Simulation summary

gas-phase dissociative electron attachment e⁻ + GeH3(tBu) → GeH3⁻ + tBu by PBE0-D3(BJ)//ωB97X-D3(BJ) (remark: not checked against measurements) → thermochemical reaction threshold ΔE(0 K) 1.21 eV
reaction Ru(chd)* → Ru* + chd* on Al-terminated RuAl(100), chd: 1,3-cyclohexadiene by harmonic transition-state theory on rev-vdW-DF2 (remark: this method missed its lab check on barriers; only an estimate, as no saddle converged) → decadic logarithm of the forward rate coefficient in s⁻¹ at 200 °C -4.6, decadic logarithm of the forward rate coefficient in s⁻¹ at 300 °C -1.7, decadic logarithm of the forward rate coefficient in s⁻¹ at 400 °C 0.4, base-10 logarithm of the per-site reverse rate constant in s⁻¹ at 300 °C and unit coverages 6.9
bare CoSi2(111), ending in a Si-Co-Si trilayer, Si atom (in Cl2Si; bonded to 2 Cl, and to Co and Si of the surface) of reacted SiHCl3 (split into Cl2Si (on Co and Si), H (on Si) and Cl (on Co and Si)), coverage 0.91 per nm² by PBEsol ΔSCF on r2SCAN+rVV10 geometries (remark: its lab check passed, but had no case like this; other products may be lower) → Fermi-referenced Si 2p3/2 XPS binding energy calibrated to a single measured peak 101.24 eV, Si 2p3/2 binding energy shift relative to the substrate peak 1.66 eV
the reaction CH3CH2I* → CH2CH2I* + H* on Ni(111) by harmonic transition-state theory on RPBE//rev-vdW-DF2 (remark: further bonds break past the saddle) → decadic logarithm of the forward rate coefficient in s⁻¹ at 200 °C 1.1, decadic logarithm of the forward rate coefficient in s⁻¹ at 300 °C 3.1, decadic logarithm of the forward rate coefficient in s⁻¹ at 400 °C 4.6, base-10 logarithm of the per-site reverse rate constant in s⁻¹ at 300 °C and unit coverages 10.0, log10 of the reactive sticking coefficient at 300 °C -12.0
non-crystalline In-Ga oxide of metal composition In:Ga = 1:1, H atom (of a hydroxyl; nearest O at 0.970 and 2.25 Å; its O has Ga at 1.94 Å (which has 4 O), In at 2.15 Å (5 O)) at interstitial H (charge -1; as a hydroxyl; nearest metals Ga at 2.4 Å, In at 2.6 Å, Ga at 2.9 Å, Ga at 3.0 Å and Ga at 3.1 Å) by LAK on r2SCAN geometries (remark: such values missed their lab check, which had only other elements; a learned potential made the glass; metals trap two of the electrons, and in HSE06 such forms are almost never as stable as charge +1; includes a lasting rearrangement of the glass) → electric quadrupole coupling constant C_Q of the ²H nucleus 0.285 MHz, quadrupole asymmetry parameter η 0.04
oxygen vacancy near the a-Al₂O₃/a-InGaZn₄O₇ interface, 0.4 Å into the amorphous Al2O3 from interface 2, at a site bonded to 2 Al + 1 In by TASK (remark: one site in one model; a nearby site is lower; a lower state of another sort isn't counted; includes a wider rearrangement of the stack; not converged with the cell's size; an unsure charge correction; a lower structure may be missing; the same calculation in HSE06 missed its lab check) → disproportionation energy U_eff for 2 D^q → D^(q+1) + D^(q−1), q = +1 -1.03 eV
Ru in place of one Si atom 0.6 Å below the Co/Si-terminated CoSi(100) surface by rev-vdW-DF2 (remark: this method missed its lab check on pure metals; the clean slab may be magnetic) → substitution energy of Ru for Si relative to bulk Ru and bulk Si 2.04 eV
an O vacancy near the interface of amorphous HfO2 on amorphous In2O3, 0.5 Å into the amorphous In2O3 from interface 2, at a site bonded to 1 Hf + 2 In by HSE06 hybrid DFT (remark: one site in one model) → net spin moment of the cell at charge 0 0.00 μ_B, shortest In-In distance across the vacancy in charge state 0 3.04 Å
Be-substituted m-phase Hf₀.₅Zr₀.₅O₂ (P21/c) with a Be cation fraction of 3.12% and a compensating O-vacancy fraction of 1.56%, clamped to the polar phase's (111) plane at 0% biaxial strain, in its own lowest orientation, one quasi-random Zr16Hf15BeO63 cell by r2SCAN+rVV10 (remark: the monoclinic phase is strongly distorted) → average dynamical charge of Be, Born (transverse) 2.00 e, average dynamical charge of Hf, Born (transverse) 5.23 e, average dynamical charge of Zr, Born (transverse) 5.28 e, average dynamical charge of O, Born (transverse) -2.62 e
CHOH(a) → CH(a) + OH(a) on the Si-terminated (111) surface of TiSi₂ with the C54 structure by harmonic transition-state theory on r2SCAN+rVV10//rev-vdW-DF2 (remark: the same calculation in rev-vdW-DF2 missed its lab check on barriers) → decadic logarithm of the forward rate coefficient in s⁻¹ at 200 °C 8.9, decadic logarithm of the forward rate coefficient in s⁻¹ at 300 °C 9.7, decadic logarithm of the forward rate coefficient in s⁻¹ at 400 °C 10.2, base-10 logarithm of the per-site reverse rate constant in s⁻¹ at 300 °C and unit coverages -5.8
5L MoS₂ (AbA/BcB/AbA/BcB/AbA), sites lettered from the bottom, anions in capitals by rev-vdW-DF2 with spin-orbit coupling (remark: not checked against measurements) → CBM energy at 0.56 of the distance from Γ to K, referenced to the top-surface vacuum level -4.566 eV, CBM weight on layer 1 from the bottom 10 %, CBM weight on layer 2 from the bottom 21 %, CBM weight on layer 3 from the bottom 38 %, CBM weight on layer 4 from the bottom 21 %, CBM weight on layer 5 from the bottom 10 %
regular near-interface C-C bond in SiO₂/polar-face 4H-SiC (model 4), 1.1 Å into the 4H-SiC from interface 1, the Si face, (0001), of 4H-SiC against SiO2 by HSE06 hybrid DFT (remark: one site in one model; one charge is only metastable; the defect moves or rebonds away from this site; this method missed its lab check) → Fermi level above the 4H-SiC VBM at which charge states +1 and 0 have equal formation energy -0.89 eV
wurtzite AlN with Er on 25% of the cation sites, stress-free, one quasi-random Al36Er12N48 cell, uniform polarization reversal through the layered hexagonal structure by GGA-PBEsol (remark: the same calculation in r2SCAN+rVV10 missed its lab check; real films switch at far lower fields) → intrinsic switching field from the maximum slope of the energy path, forward 21.7 MV/cm, intrinsic switching field from the maximum slope of the energy path, backward 20.0 MV/cm
carbon in Fd3̄m, vacancy–arsenic defect pair (VC–AsC), charge 0, spin 1/2, about C2h symmetry, nucleus: C with 4 C at 1.52 to 1.56 Å, 1.52 Å from the atom with the most spin, mean of 4 alike by r2SCAN on HSE06 geometries (remark: in a test radical the isotropic part was over 25% off the all-electron value) → A_iso(¹³C) -4.99 MHz, axial component b of the carbon-13 hyperfine tensor (A∥ = a + 2b) 1.96 MHz
amorphous TiO₂ surface bearing 4.1 OH groups per nm², HfCl4 adsorbed on a full inhibitor layer of acetic acid (bound by AcOH + OH* → C2H3O2* + H2O; 4.1 per nm²), less one molecule per cell,, 1.46 nm² cell by r2SCAN+rVV10 (remark: one patch of a glass that a learned potential made) → nearest-neighbour distance from the molecule's Cl to surface H 2.45 Å, nearest-neighbour distance from the molecule's Hf to surface O 2.22 Å, z-position of the precursor Hf relative to the top heavy atom of the undisturbed layer 1.6 Å, net Bader charge on the adsorbed molecule -0.06 e
hydroxylated α-Al2O3(0001), with 15.3 bridging OH per nm², surface O atom (bonded to H and 2 Al, and to Zn of the adsorbate; donating 2 H bonds to O; level with the adsorbate-free surface's top heavy atom) beside intact adsorbed ZnEt2, coverage 0.73 per nm² by r2SCAN on r2SCAN+rVV10 geometries → O Bader charge (ground state) -1.49 e, QTAIM charge of O in the presence of the core hole, including the hole's charge -0.93 e
aqueous-phase reaction [Ni(H₂O)₆]²⁺ + C₁₀H₈N₂ → [Ni(C₁₀H₈N₂)(H₂O)₄]²⁺ + 2 H₂O, ligand, in any protonation state: 2,2′-bipyridine by ωB97M-V/C-PCM//B3LYP-D4 with no outer waters (remark: the same calculation in ωB97M-V/SMD missed its lab check) → log K for binding at 25 °C 15.1
otherwise hydrogen-terminated Si(110) surface, gain peak (mostly the umbrella of CH3 bonded to Si) in the infrared difference spectrum (after less before, reacting groups only, field normal to the surface, 20 cm-1 line width) of the step SiH3CH3(g) → SiH2CH3* + H* (at two bonded surface atoms (bare Si and bare Si)), 1.3 nm² cell by r2SCAN+rVV10 (remark: the product may have lower forms) → ν̃_harm 1262 1/cm
Pca2₁ ZrO₂ with 6.25% Bi on cation sites, compensated by vacancies on 1.56% of O sites, stress-free, one quasi-random Zr30Bi2O63 cell by r2SCAN+rVV10 (remark: not checked against measurements) → Hill-averaged bulk modulus 195 GPa, G_VRH 99 GPa
interstitial H in amorphous Ga2O3, 180-atom sample no. 3 by HISS + transition-state theory with r2SCAN prefactors (remark: a learned potential made the glass; the activation energy is too high, to judge by measurements) → base-10 logarithm of the defect diffusivity in cm²/s at 100 °C in the +1 charge state -19.9, base-10 logarithm of the defect diffusivity in cm²/s at 200 °C in the +1 charge state -15.9, base-10 logarithm of the defect diffusivity in cm²/s at 300 °C in the +1 charge state -13.4, base-10 logarithm of the defect diffusivity in cm²/s at 400 °C in the +1 charge state -11.6
oxygen vacancy in amorphous InGaZnO₄, 168-atom sample no. 5, Fermi level at the conduction band minimum, against ½O2 by DD-PBE0 (remark: a learned potential made the glass; not checked against measurements; corrected for the glass's own relaxation) → ΔE_f(min) + ΔE_m(long-range) for charge state +2 4.39 eV
one Nb atom on free-standing monolayer 1H-MoS2 with a 21.8° tilt boundary of pentagons and heptagons, with Mo-Mo bonds by rev-vdW-DF2 on r2SCAN+rVV10 geometries (remark: the same calculation in r2SCAN+rVV10 missed its lab check) → adsorption energy at the most stable site, relative to the isolated atom (positive = bound) 6.93 eV, transition-state energy for penetration relative to the free atom -5.86 eV, energy relative to an adatom on the pristine sheet at its deepest site -3.96 eV, ΔE_TS for passing through the sheet (ref. adatom on pristine sheet) -2.89 eV
organosilicate glass (SiCOH) with 25% of its bridges as Si-CH₂-Si (Si₃₂C₁₆O₄₈H₃₂ model), reaction Si-C + H2O → Si-OH + H-C of one molecule with one Si-C bond, at one 1.87 Å bond picked as typical, with the attacked Si bonded to 2 O and 2 C, and the leaving C to 2 H and 2 Si at angles of 108°, 108° and 120° to the bond by r2SCAN+rVV10 (remark: this method missed its lab check on reaction energies; the glass is a bond-switching model) → ΔG of reaction at 25 °C, 1 bar per gas 0.25 eV, ΔG of reaction at 400 °C, 1 bar per gas 0.85 eV, ΔG of reaction at 900 °C, 1 bar per gas 1.60 eV
bare Ru(0001), tetrakis(ethylmethylamido)hafnium adsorbed on a full inhibitor layer of aniline (bound by aniline → C6H6N* + ½ H2; 1.9 per nm²), less one molecule per cell,, 1.57 nm² cell by rev-vdW-DF2//r2SCAN+rVV10 (remark: not checked against measurements) → adsorption energy for molecular (undissociated) adsorption, negative if favorable -2.33 eV
antipolar orthorhombic (Pbca) HfO₂ doped with 3.12 cat.% Ba, charge-compensated by oxygen vacancies on 1.56% of the O sites, clamped to the polar phase's (001) plane at 0% biaxial strain, in its own lowest orientation, one quasi-random Hf31BaO63 cell by DFT-LDA (remark: not checked against measurements) → shortest cell edge in the pseudocubic setting 4.979 Å, b_pc (a_pc ≤ b_pc ≤ c_pc) 5.020 Å, largest of the three pseudocubic cell lengths 5.202 Å
aqueous oxidation of the Si-H bond of Si(OSiH3)3-H (a cluster model of silicon's native oxide) by H2O2 with HCl, 3 further explicit waters, etchant at 1 mol/L, its parts already together, multistep oxidation by ωB97M-V/SMD//B3LYP-D4 (remark: this method missed its lab check) → in vacuo electronic energy contribution to the free energy of activation at 25 °C 73.1 kJ/mol, implicit solvation contribution to the free energy barrier at 25 °C -7.6 kJ/mol, vibrational zero-point term in the activation Gibbs energy at T = 25 °C 0.4 kJ/mol, thermal correction to ΔH‡ at 25 °C (ZPE not included) -3.0 kJ/mol, contribution of the entropy of activation to ΔG‡ at 25 °C (−TΔS‡) 63.8 kJ/mol
shorted BaTiO₃-based FeCAP (P4mm phase, (001) orientation) with Au(001) electrodes, 16 cation planes thick, ending in TiO2 below and BaO above, fcc Au strained to fit the film, abrupt single-domain model, polarized toward the top interface by r2SCAN+rVV10 (remark: not checked against measurements; sensitive to the k-mesh; a band edge is near the Fermi level in r2SCAN+rVV10, so carriers may spill into the film) → E_z in the film (+z along the out-of-plane polarization) 0.5 MV/cm
bare Co(0001), reaction Ru(tmm)(CO)3 → Ru(tmm)(CO)2* + CO* (Ru(tmm)(CO)3 = tricarbonyl(trimethylenemethane)ruthenium) at a full inhibitor layer of ethanol (bound by EtOH → C2H5O* + ½ H2; 5.4 per nm²), 1.47 nm² cell, gas at 10 Pa by transition-state theory on optB88-vdW//r2SCAN+rVV10 (remark: not checked against measurements; from a constrained structure, not a true saddle; the inhibitors move aside, over an unknown barrier; the top may be a constrained point on the way into the layer; with estimated vibrations) → log10 of the first-order rate constant for reaction of the adsorbed species, in s⁻¹, at 250 °C -3.1
lanthanum–osmium neutral-atom pair in isolation, lowest electronic state found by scalar-relativistic r2SCAN → highest occupied one-electron energy level at an internuclear separation of 0.4 Å -3.99 eV, highest occupied one-electron energy level at an internuclear separation of 0.45 Å -3.97 eV, highest occupied one-electron energy level at an internuclear separation of 0.5 Å -3.28 eV, highest occupied one-electron energy level at an internuclear separation of 0.6 Å -3.43 eV, highest occupied one-electron energy level at an internuclear separation of 0.7 Å -3.91 eV, highest occupied one-electron energy level at an internuclear separation of 0.8 Å -2.18 eV
polar orthorhombic (Pca21) HfO2 with Al on 6.25% of the cation sites, Si on 3.12% of the cation sites and compensating vacancies on 1.56% of the O sites, stress-free, one quasi-random Hf29Al2SiO63 cell, single domain, axis 1 the long one and 3 along the polarization as counted from fluorite by DFT-LDA (remark: not checked against measurements) → elastic modulus C11 348 GPa, elastic modulus C22 404 GPa, elastic modulus C33 421 GPa, elastic modulus C23 147 GPa, elastic modulus C13 120 GPa, elastic modulus C12 140 GPa
[TiOCl₂(OH)(H₂O)₂]− in water, distorted octahedral, singlet by B3LYP-D4/C-PCM with no outer waters → length of the Ti–Cl bond 2.441 Å, Ti–O distance (terminal oxo) 1.652 Å, length of the Ti–O(H) bond 1.879 Å, shortest Ti–OH2 bond length 2.258 Å, longest Ti–water bond distance 2.549 Å
wurtzite GaN with Sr on 8.33% of the cation sites and Ti on 8.33% of the cation sites, stress-free, one quasi-random Ga40Sr4Ti4N48 cell, single domain by DFT-LDA (remark: not checked against measurements) → e33 0.91 C m⁻², e31 -0.38 C m⁻², e15 -0.34 C m⁻², e31,f -0.70 C m⁻²